[r2SCAN meta-GGA] PrFe4As12 [Im-3]: net moment without 4f moments = 0.95 μB per formula unit, magnetisation without 4f moments = 0.039 T, spin polarisation at Fermi level percent without 4f moments = -96
[r2SCAN meta-GGA] Nd3Mn4Sn4 [Immm]: net moment without 4f moments = 0.00 μB per formula unit
[r2SCAN meta-GGA] ErMn2Si2 [I4/mmm]: net moment without 4f moments = 0.00 μB per formula unit
[r2SCAN meta-GGA] ErCo6Ge6 [P6/mmm]: net moment without 4f moments = 0.00 μB per formula unit
[r2SCAN meta-GGA] PrNi3 [R-3m]: net moment without 4f moments = 0.53 μB per formula unit, magnetisation without 4f moments = 0.10 T, spin polarisation at Fermi level percent without 4f moments = -39
[r²SCAN+U] HoCrO4 [I4122]: net moment without 4f moments = 1 μB per formula unit, magnetisation without 4f moments = 0.15 T
[r2SCAN meta-GGA] Pr2Co3Ge5 [Ibam]: net moment without 4f moments = 0.91 μB per formula unit, magnetisation without 4f moments = 0.062 T, spin polarisation at Fermi level percent without 4f moments = -11
[r²SCAN+rVV10] K3Pm3US8 [R-3m]: net moment without 4f moments = 0.00 μB per formula unit
[r2SCAN meta-GGA] ErCoSn [Pnma]: net moment without 4f moments = 0.00 μB per formula unit